Simulation summary

When an S atom (bonded to O and 2 Cl, and to Ir of the surface) of intact adsorbed SOCl2 on Ir(111) with a quarter monolayer of O adsorbed at fcc hollows in a (2×2) pattern (coverage 0.98 per nm²) is calculated with RPBE ΔSCF on r2SCAN+rVV10 geometries (remark: at best metastable, as a reacted form is lower), the S 2p3/2 binding energy (referenced to the Fermi level, calibrated to one measured line) is 165.60 eV.
We ran r2SCAN ΔSCF on r2SCAN+rVV10 geometries on an S atom (bonded to 2 O, and to Si of the surface) of intact adsorbed SO2 on bare C54-TiSi2(001) (coverage 0.64 per nm²) (remark: its lab check passed, but had no case like this; the thin slab distorts; the surface is metastable, as it has a lower form; at best metastable, as a reacted form is lower) and found that its S 2p3/2 binding energy (referenced to the Fermi level, calibrated to one measured line) is 165.20 eV.
We ran r2SCAN ΔSCF on r2SCAN+rVV10 geometries on an S atom (in COS; bonded to C) of reacted COS (inserted into a surface Si-Si bond) on (2×1)-reconstructed Si(100) surface with one Si–OH and one Si–H per dimer, all Si–OH on the same side of the row (coverage 0.85 per nm²) (remark: its lab check passed, but had no case like this; the surface is metastable, as it has a lower form; other products may be lower; less sure, as electrons probably drifted into a level that the hole pulls down) and found that its S 2p3/2 binding energy (referenced to the vacuum level of the adsorbate-free surface, calibrated to one measured line) is 166.15 eV.